Computed values

K-Au-In compound KAu3In4 (space group P4/mmm, tetragonal) | r2SCAN | resistivity times mean free path along worst axis: 23.6 ×10⁻¹⁶ Ω m²
calcium yttrium sulfide (Ca2Y3S6) (space group C2/m, monoclinic) | r2SCAN | resistivity times mean free path along worst axis: 40.5 ×10⁻¹⁶ Ω m²
Ca3Pd4P4 (space group Pmmm) | r2SCAN | resistivity times mean free path along worst axis: 33.6 ×10⁻¹⁶ Ω m²
NiIr2Zn4 (space group I4/mmm) | r2SCAN | resistivity times mean free path along worst axis: 30.3 ×10⁻¹⁶ Ω m²
Sr6P2NS (space group P2_1/c, monoclinic) | r2SCAN+rVV10 | resistivity times mean free path along worst axis: 299 ×10⁻¹⁶ Ω m² | spin polarisation of current: 34 %
niobium nickel germanide (NbNi15Ge4) (space group P4/mmm, tetragonal) | r2SCAN | resistivity times mean free path along worst axis: 109 ×10⁻¹⁶ Ω m²
BaPt2Cu (space group R-3m) | r2SCAN | resistivity times mean free path along worst axis: 73.0 ×10⁻¹⁶ Ω m²
yttrium gold antimonide (YAu2Sb) (space group R3m, rhombohedral) | r2SCAN | resistivity times mean free path along worst axis: 55.0 ×10⁻¹⁶ Ω m²